## Zn2Ga2O5 (space group R3m)
DFT-r2SCAN results
formation energy: -1.84 eV atom⁻¹

## LaSc2Al3N6 (space group P3m1)
PET-OMAD-S (machine-learned potential) results
formation energy: -1.39 eV atom⁻¹

## HfReSi (space group P6̄2m)
PET-OMAD-S (machine-learned potential) results
formation energy: -0.81 eV atom⁻¹

## CuGe2Sb3 (space group Imm2)
DFT-HSE06 results
formation energy: 0.05 eV atom⁻¹

## VGeP (space group P4/nmm)
N12 results
formation energy: -0.49 eV atom⁻¹

## CaAgIn₂ (space group R3m)
DFT-r2SCAN results
formation energy: -0.33 eV atom⁻¹

## Si₂MoWO₁₀ (space group P1̄)
DFT-r2SCAN results
formation energy: -2.46 eV atom⁻¹

## Mg₂TeF₂ (space group I4/mmm)
MS2 results
remark: doubtful: it includes the strain energy of another functional's geometry
formation energy: -2.28 eV atom⁻¹

## TaV₃C₄ (space group Pm3̄m)
DFT-r2SCAN results
formation energy: -0.58 eV atom⁻¹

## W₃MoSe₄Te₄ (space group Pmm2)
DFT (LDA) results
remark: doubtful: it includes the strain energy of another functional's geometry
formation energy: -0.38 eV atom⁻¹

## ScPdSi (space group P6̄m2)
vdW-DF results
formation energy: -0.86 eV atom⁻¹

## Ti₃Ni₂Ag₃ (space group P6̄2m)
optPBE-vdW results
formation energy: -0.16 eV atom⁻¹